Computed values

| Compound | Space group | System | Method | V/N [Å3/atom] |
|---|---|---|---|---|
| YAl2Cu3O6 | C2/m | - | PBE+U | 12.0 |
| TaNb5C2N4 | C2/m | +1.6% (010) biaxial strain | r2SCAN | 11.2 |